| Compound | Symmetry | Method | Result | experiment |
|---|---|---|---|---|
| Cs2Cu2ZrSe4 | C222 | r2SCAN+rVV10 | bulk modulus B$_{0}$ 32 GPa | - |
| Li | Im-3m | r²SCAN | crystallographic density D$_{x}$ 0.55 g/cm^3; energy relative to competing phases 0 meV atom⁻¹; cohesion energy 1.58 eV/atom; DOS at the Fermi level 0.43 per eV per atom | density 0.534 g/cm³ (bc cubic, 293 K), cohesive energy 38 kcal/mol (bcc) |
| tetragonal Ca$_{2}$Hf$_{2}$Si$_{2}$C | I4/mmm, No. 139 | r²SCAN | magnetic moment per atom 0.00 μB/atom | - |
| LiIn2AlCl6 | Imm2 | r2SCAN+rVV10 | ΔE$_{f}$ -1.54 eV/atom | - |
| BP2 | Cmc21 | r2SCAN+rVV10 | average volume per atom 14.4 Å³/atom | - |
| cubic Ba$_{2}$CrOsO$_{6}$ | Fm-3m, No. 225 | r2SCAN+U | average volume per atom 12.7 Å³/atom | - |
| tetragonal Os$_{3}$Al$_{2}$Ge$_{3}$ | P-4n2, No. 118 | HSE06 | calculated E$_{g}$ 1.55 eV | - |
| orthorhombic nitrosyl chloride | Pnma, No. 62 | HSE06+D3 | calculated E$_{g}$ 3.45 eV | - |